A sulfur-on-zinc antisite (S_Zn) in Zn₄SeS₃ (R3m) (site 3a at 0 0 0.5) was studied in r2SCAN with HSE06 band edges (remark: further charges may be stable), where its transition level above valence band (+1/0) equals 0.32 eV, its transition level below conduction band (+1/0) equals 2.40 eV, its transition level above valence band (0/-1) equals 1.46 eV, its transition level below conduction band (0/-1) equals 1.26 eV, its transition level above valence band (-1/-2) equals 1.67 eV and its transition level below conduction band (-1/-2) equals 1.05 eV.

Within r2SCAN with HSE06 band edges, a strontium-on-yttrium antisite (Sr_Y) in strontium yttrate (Fd-3m) (remark: further charges may be stable) is found to have a zero phonon line (electron capture at charge 0) of 4.37 eV, a relaxation energy (electron capture at charge 0) of 0.90 eV, a mean phonon energy (electron capture at charge 0) of 44 meV, a lower bound on the Huang Rhys factor (electron capture at charge 0) of 20.3, a classical barrier to nonradiative capture (electron capture at charge 0) of 3.35 eV and an emission peak if radiative (electron capture at charge 0) of 3.47 eV.

Within r2SCAN+U, the (1 0 -1) V₂Ga₂O₇ surface (C2/c) (2 O termination above V (out of GaV), Ga (out of GaV) and O, from the bulk band edges) is found to have an ionization potential of 5.92 eV.

Within HSE06, a sodium-on-calcium antisite (Na_Ca) in NaCaSiO₄H (P2₁) (remark: further charges may be stable) is found to have a transition level above valence band (0/-1) of 0.81 eV and a transition level below conduction band (0/-1) of 5.49 eV.